Computed values

- dissociation of adsorbed CH$_3$OH into adsorbed CH$_2$OH and H on CH$_2$CHCH$_2$-precovered Ir(211) (1.8 CH$_2$CHCH$_2$ per nm²), 1.09 nm² cell: rev-vdW-DF2 (remark: this method missed its lab check on clean surfaces' barriers; any barrier to entering the layer is left out) transition-state level on the energy profile, with the gas-phase reactant as zero -0.23 eV
- the reaction Ru(Me-amd)2(CO)2* → Ru(CH3NC(CH3)NCH2)(Me-amd)(CO)2* + H* on Ru(10-15) precovered with 11.8 H per nm², 1.69 nm² cell, Me-amd: N,N'-dimethylacetamidinate: rev-vdW-DF2 (remark: this method missed its lab check on clean surfaces' barriers; any barrier to entering the layer is left out) transition-state level on the energy profile, with the gas-phase reactant as zero -3.32 eV
- dissociation of adsorbed CH$_3$CH$_2$I into adsorbed CH$_2$CH$_2$I and H on Cl-precovered Mo(110) (8.9 Cl atoms per nm²), 1.12 nm² cell: RPBE//rev-vdW-DF2 (remark: the barrier may be too high, as the path starts above the reactants' lowest state; the layer rearranges into a higher form than its reference, and a lower one may exist) transition-state level on the energy profile, with the gas-phase reactant as zero 2.75 eV
- the reaction HCHO* → HCO* + H* on Rh(111) precovered with 2.5 Me-amd per nm², 1.57 nm² cell, Me-amd: N,N'-dimethylacetamidinate: r2SCAN+rVV10//rev-vdW-DF2 (remark: the same calculation in rev-vdW-DF2 missed its lab check on clean surfaces' barriers; any barrier to entering the layer is left out; the slab's lower magnetic state isn't used) transition-state level on the energy profile, with the gas-phase reactant as zero -1.40 eV